Simulation summary

compound; space group; theory; diffusion Monte Carlo correction to the cohesive energy [eV per atom]
LiBe₂AlP₂Se; P6₃, hexagonal; diffusion Monte Carlo on cohesion (with LDA's fixed nodes, against r2SCAN); -0.12